Computed values

[r2SCAN on r2SCAN+rVV10 geometries] pristine MgO(100), Sn atom (bonded to 4 N, and to O of the surface) of intact adsorbed Sn(NMe2)4, areal coverage of 0.71 per square nanometer: Bader charge of Sn (ground state) = 2.12 e, Bader charge of Sn (with the core hole, counting its charge) = 2.29 e, adsorbate's gain of Bader electrons with the core hole (which overstates the charge transfer) = 0.21
[r²SCAN] TiSi₂ (titanium disilicide) (No. 63), vacancy-mediated tin diffusion, replacing silicon, paired with a silicon vacancy, with a < c < b: Bader charge of Sn (in the lowest state) = -0.14 e, magnetic moment of Sn (in the lowest state) = 0 μB, relaxation volume (in the lowest state) = 4.3 Å³, shortest Sn-Si distance (in the lowest state) = 2.63 Å, shortest Sn-Ti distance (in the lowest state) = 2.68 Å